Calculated properties

- tetragonal CuBO2 (I-42d), (110) slab, slab thickness = 6.1 Å: r2SCAN ionization energy 5.25 eV
- Y3Se2 (R-3c), (10-11) surface, 5.7 Å film: HSE06 (remark: doubtful: it includes the strain energy of another functional's geometry) surface formation energy 0.77 J m-2
- monoclinic Cd2P3I (C2/c), (010) slab, slab thickness = 9.3 Å: BEEF-vdW (remark: doubtful: it includes the strain energy of another functional's geometry) surface formation energy 0.73 J m-2
- rhombohedral SnGe4SSe4 (R3m), (11-20) slab, slab thickness = 3.9 Å: r2SCAN surface formation energy 0.20 J m-2
- hexagonal Ba5Ga5Sn (P-6m2), hafnium substituting for barium (HfBa) (14-fold site), site fraction 1/15: r2SCAN N(E) within ~0.4 eV of EF 0.360 states/eV per atom
- rhombohedral Fe2Co2Al (R-3m), (0001) slab, slab thickness = 4.1 Å: PBEsol net magnetization 1.56 μB per atom
- cadmium diiodide (CdI2), silver substituting for cadmium (AgCd) in a sheet, site fraction 1/16: HISS calculated largest gap near EF 2.970 eV, total spin moment ms of the cell 1 Bohr magnetons, largest local magnetic moment (spin contribution) 0.179 Bohr magnetons
- Fe2P2O7 (C2/m), (010) surface, 11.9 Å film: r2SCAN+rVV10 net magnetization 0.73 μB per atom
- MgZn2N2 (P-3m1): PBEsol cell volume per atom 10.8 Å³/atom
- Ba2Ir2BGe2 (C2/m), (010) surface, 8.6 Å film: r2SCAN+SOC WF 3.53 eV
- hexagonal MgNi6As3P (P-6m2): MACE-MPA-0 (machine-learned potential) cell volume per atom 13.1 Å³/atom
- MgC2 (P42/mnm), (100) surface, 15.7 Å film: r2SCAN+rVV10 surface formation energy 1.29 J m-2
- SrCuF4 (I4/mcm), Cl substituting for F, 1 in 16: PBEsol+D3(BJ) (remark: doubtful: it includes the strain energy of another functional's geometry) ΔE_sub 2.00 eV
- orthorhombic iron tetraboride, (001) slab, slab thickness = 7.5 Å: r2SCAN (remark: doubtful: it includes the strain energy of another functional's geometry) surface formation energy 2.60 J m-2
- rhombohedral BaPd2Ge (R-3m), (11-20) slab, slab thickness = 13.1 Å: MS1 N(E) within ~0.2 eV of EF 0.538 states/eV per atom
- hexagonal Zr4InC2S (P-6m2): MS-PBEl N(E) within ~0.2 eV of EF 0.229 states/eV per atom